Calculations on a surface O atom (bonded to 2 Hf, and to Hf of the adsorbate; level with the adsorbate-free surface's top heavy atom) beside the adsorbed product of the step Hf(NMe2)4 → Hf(NMe2)3* + NMe2* on pristine monoclinic HfO₂(1̄11) (coverage 0.76 per nm²) with PBEsol ΔSCF on r²SCAN+rVV10 geometries (remark: its lab check passed, but had no case like this; the product may have lower forms) yield an O 1s core-electron binding energy (CEBE) from the adsorbate-free substrate's vacuum level on a scale anchored to one measured line of 535.50 eV and an O 1s core-level shift with respect to the substrate line of -0.15 eV. Calculations on boron incorporated on the molybdenum sublattice in 3R-molybdenum disulfide with HSE06 (remark: not checked against measurements) yield a maximum stable charge state of 0.00 e and a q_min (lowest stable charge state) of -2 e. With LAK on r²SCAN geometries, we obtain for a Ga atom (bonded to 4 O; 3.16 Å from the defect) at an O vacancy holding one H (charge -1; as H on metal; the missing O was bonded to 1 In, 1 Ga and 1 Zn; nearest metals In at 2.0 Å, Zn at 2.1 Å, Ga at 2.6 Å, Ga at 3.2 Å and Zn at 3.5 Å) in amorphous In-Ga-Zn oxide (In:Ga:Zn = 1:2:1) (remark: such values missed their lab check; a learned potential made the glass; metals trap two of the electrons, and in HSE06 such forms are almost never as stable as charge +1; includes a lasting rearrangement of the glass; the sign means little, as η is near 1) a C_Q (e²qQ/h) of ⁷¹Ga of -22.1 MHz. With HSE06+rVV10 on r²SCAN+rVV10 geometries, we obtain for one Zn atom on free-standing monolayer 1T-SnS2 with two S vacancies, one in each face and as close as they can be (where it lands, in a periodic sheet of 46 atoms) an E_HOMO − E_vac (atom side) of -6.21 eV and a lowest unoccupied eigenvalue aligned to the electrostatic vacuum potential on the atom's side of -4.79 eV. Calculations on a Ga atom (with a share of the trapped electrons; neighbours O at 1.86, 1.91 and 1.91 Å; nearest metal Zn at 2.49 Å; 1.87 Å from the defect) at an O vacancy (charge 0; the missing O was bonded to 1 Ga and 2 Zn; nearest metals Zn at 1.7 Å, Ga at 1.9 Å, Zn at 2.5 Å, Zn at 3.3 Å and Ga at 3.8 Å) in low-density a-InGaZnO₄ (ρ = 5.53 g/cm³) with HSE06 ΔSCF on r²SCAN geometries (remark: not checked against measurements; a learned potential made the glass; it may ionize in a larger cell) yield a Ga 2p core-level binding energy shift relative to the Ga average in the defect-free film of -1.35 eV. With r²SCAN+rVV10, we obtain for the removal of one surface atom as InCl(g) on initially bare InP(110), after adsorbing 1.4 Cl per nm² (1.47 nm² cell) (remark: not checked against measurements; an upper bound) a removal energy at the easiest site found, with any ligands taken from the surface of 2.83 eV. Calculations on a 4-atom rhodium nucleus on the clean AlN(101̄0) surface (lowest form found, unreacted with the surface) with rev-vdW-DF2 (remark: the same calculation in r2SCAN+rVV10 missed its lab check; a larger cell may hold a lower, longer shape) yield an E_b/n relative to isolated adatoms (positive = attractive) of 0.81 eV, a binding energy of one atom to the rest of the adsorbed cluster, relative to an isolated adatom (positive if bound) of 0.96 eV, an E/atom above the bulk metal of 1.62 eV, a cohesive energy per atom of the adsorbed cluster, including its bonding to the surface, vs. free atoms (positive = bound) of 4.49 eV and a fragmentation energy, N → 2 + 2 atoms, both fragments adsorbed of 0.85 eV. Calculations on Ag on Ti's site in Ti5Si3 (P63/mcm) (the lowest of the inequivalent sites, rich limits set by the pure elements or spontaneous vacancies, ignoring other compounds) with optB86b-vdW on r²SCAN geometries (remark: not checked against measurements) yield a solution energy of Ag under Ti-rich conditions, relative to bulk Ag of 1.79 eV and a solution energy of Ag under Si-rich conditions, relative to bulk Ag of 0.55 eV. Calculations on the removal of one surface atom as SnCl4(g) on previously adsorbate-free (110) face of rutile-structure SnO₂ loaded with 4.7 HCl per square nanometer (1.29 nm² cell) with HSE06//r²SCAN+rVV10 (remark: not checked against measurements; an upper bound; sensitive to the slab's thickness) yield a removal energy at the easiest site found, with any ligands taken from the surface of 4.81 eV. With ωB97X-D3(BJ), we obtain for the gas-phase abstraction Ru(EtCp)(dmpd) + CH3 → Ru(CH3C(CH2)CHC(CH2)CH2)(EtCp) + CH4 (dmpd: 2,4-dimethylpentadienyl) an internuclear separation of the reacting C–H bond in the first reactant of 1.10 angstrom, a MBO(C–H) for the reacting bond in the first reactant of 0.96, a q_Hirshfeld(Ru) in the first reactant of 0.34 e and a q_Hirshfeld(C) at the reaction site in the first reactant of -0.11 e. Calculations on an isolated neutral Cs–Au atom pair (lowest electronic state found, relative to the separate atoms) with scalar-relativistic MP2 (remark: not checked against measurements) yield an energy relative to the separated atoms at R = 1.1 Å of 228.8 eV, an energy relative to the separated atoms at R = 1.2 Å of 146.5 eV, an energy relative to the separated atoms at R = 1.3 Å of 94.62 eV, an energy relative to the separated atoms at R = 1.4 Å of 61.49 eV, an energy relative to the separated atoms at R = 1.5 Å of 39.95 eV and an energy relative to the separated atoms at R = 1.6 Å of 25.76 eV. With B3LYP-D4/C-PCM with no outer waters, we obtain for aqueous [Sc(C2H5NO2)(OH)(H2O)4]²⁺ (pentagonal bipyramidal, singlet, ligand bound by 2 carboxyl O, protonated at amine N; ligand, in any protonation state: glycinate) a harmonic frequency of the highest-energy normal mode of 3840 cm^-1.